Q: What does DFT (PBE) give for tetragonal BaCaZr₂O₆ in P4/mmm, tetragonal?
A: The energy relative to the Imm2 structure is 51.03 meV/atom.

Task: estimate the TPSS result for monoclinic Ru₂Ir in C2/c, monoclinic.
Answer: density of states within about 0.2 eV of the Fermi level 0.767 states/eV per atom